## Ti3Pt3Ge2Pb in I-4m2
LDA (VWN) results
remark: doubtful
effective mass of electrons: 0.58 m_0

## Cu$_{2}$CdSnSeS$_{3}$ in Cm, #8
HSE06 results
direction-averaged hole mass m$_{h}$ (harmonic mean): 0.328 m_0
ΔE$_{mix}$ vs. I-42m Cu$_{2}$CdSnSe$_{4}$ and I-42m Cu$_{2}$CdSnS$_{4}$: 3.233 meV per atom

## Ca$_{2}$PdNiZn in Imm2, #44, +3% biaxial strain parallel to (001)
HSE12s results
density of states N(E) averaged over approximately E$_{F}$ ± 0.2 eV: 0.363 states/eV per atom
strain energy E$_{s}$: 10.14 meV per atom
mean in-plane stress σ$_{∥}$ (positive = tensile): 2.581 GPa

## In$_{3}$Al$_{2}$N$_{4}$Sb in R3m, #160
PET-MAD-S 1.6 (machine-learned potential) results
remark: without LO-TO splitting
highest optical phonon frequency at Γ: 760 cm^-1